First-principles data

Task: estimate the r2SCAN+rVV10 result for Au₄PCl (space group #147).
Answer: volumetric mass density 11.77 g/cm³, decomposition energy ΔEd (compound minus competing phases) 109 meV per atom, cohesive energy (E_coh) 3.46 eV/atom and density of states at the Fermi level 0.25 per eV per atom

Q: What does DFT-r2SCAN give for TaGa₂Ge₂ (space group #51)?
A: The volumetric mass density is 8.54 g/cm³, the decomposition energy ΔEd (compound minus competing phases) is 64 meV per atom, the cohesive energy (E_coh) is 4.37 eV/atom and the density of states at the Fermi level is 0.20 per eV per atom.

Q: What does r2SCAN+rVV10 give for Pb3S (space group I4/mmm)?
A: The volumetric mass density is 9.11 g/cm³, the decomposition energy ΔEd (compound minus competing phases) is 213 meV per atom, the cohesive energy (E_coh) is 3.22 eV/atom and the density of states at the Fermi level is 0.55 per eV per atom.

Task: estimate the DFT-r2SCAN result for BaPdAl₂O₅ (space group #63).
Answer: volumetric mass density 4.84 g/cm³, decomposition energy ΔEd (compound minus competing phases) 78 meV per atom and cohesive energy (E_coh) 5.70 eV/atom

Q: What does DFT-r2SCAN give for Fe4Al4Si (space group P4/m)?
A: The volumetric mass density is 5.17 g/cm³, the cohesive energy (E_coh) is 4.39 eV/atom and the density of states at the Fermi level is 0.524 per eV per atom.

Task: estimate the DFT-r2SCAN result for Al₂(P₂O₆)(O₂) (space group #2).
Answer: volumetric mass density 2.38 g/cm³, decomposition energy ΔEd (compound minus competing phases) 486 meV per atom and cohesive energy (E_coh) 5.43 eV/atom
As measured, Al2(P2O6)(O2) (phase not stated) has a density of 2.6 g/cm³ (298 K).

Task: estimate the DFT-r2SCAN result for LiYO₂ (space group #62).
Answer: volumetric mass density 4.29 g/cm³ and cohesive energy (E_coh) 6.02 eV/atom
Experimentally, LiYO2 (phase not stated) has a density of 4.12 g/cm³.

Q: What does DFT-r2SCAN give for CrZn₂ (space group #194)?
A: The volumetric mass density is 7.12 g/cm³, the cohesive energy (E_coh) is 2.26 eV/atom and the density of states at the Fermi level is 0.06 per eV per atom.

Task: estimate the DFT-r2SCAN result for LaNbO₃ (space group #147).
Answer: volumetric mass density 6.29 g/cm³, decomposition energy ΔEd (compound minus competing phases) 73 meV per atom, cohesive energy (E_coh) 6.94 eV/atom and density of states at the Fermi level 0.07 per eV per atom

Q: What does r2SCAN+rVV10 give for SrAg₂F₄ (space group #166)?
A: The volumetric mass density is 5.45 g/cm³, the decomposition energy ΔEd (compound minus competing phases) is 74 meV per atom and the cohesive energy (E_coh) is 4.11 eV/atom.

Task: estimate the DFT-r2SCAN result for VAu (space group #129).
Answer: volumetric mass density 12.84 g/cm³, cohesive energy (E_coh) 4.15 eV/atom and density of states at the Fermi level 0.096 per eV per atom

Task: estimate the r2SCAN+rVV10 result for MgSc₂TaS₆ (space group #162).
Answer: volumetric mass density 4.09 g/cm³, decomposition energy ΔEd (compound minus competing phases) 185 meV per atom, cohesive energy (E_coh) 5.33 eV/atom and density of states at the Fermi level 0.54 per eV per atom